crystal  symmetry  method  lowest optical phonon at the zone centre (negative if imaginary) [cm⁻¹]
F  R-3m  r2SCAN+D3(BJ)  17.20
CeAg2Ga  Fm-3m  DFT-PBEsol  94.23